Computed values

| crystal | system | method | remark | result |
|---|---|---|---|---|
| SiO$_2$ on (001) silicon (model 2) | Si atom (bonded to 2 O at 1.65 to 1.67 Å and 2 Si at 2.33 to 2.45 Å; 4.3 Å from the defect's centre; 0.4 Å into the amorphous SiO2 from the interface) at interstitial H (charge -1; 3.1 Å into the Si from the interface) in a stack | r2SCAN ΔSCF on HSE06 geometries | atoms' shifts narrowly missed their lab check; one small model of the interface; the frozen core made Si's shifts 12% too large in test molecules | Si 2p BE shift vs. the same atom without the defect -0.41 eV |
| SiO$_2$ film on (11$\bar{2}$0)-oriented 4H-SiC | Si atom (bonded to 1 F at 1.60 Å and 3 C at 1.83 to 1.86 Å; bonded to the added F; 0.9 Å into the 4H-SiC from the interface) at a Si dangling bond (backed by three C) with added F (charge 0; 0.2 Å into the 4H-SiC from the interface) in a stack | PBEsol ΔSCF on HSE06 geometries | atoms' shifts narrowly missed their lab check; one small model of the interface; the frozen core made Si's shifts 12% too large in test molecules | Si 2p BE shift vs. the same atom without the defect 0.90 eV; initial-state contribution to the Si 2p core-level shift relative to the same atom without the defect 0.74 eV; Si 2p chemical shift due to final-state effects, relative to the same atom in the defect-free system 0.16 eV |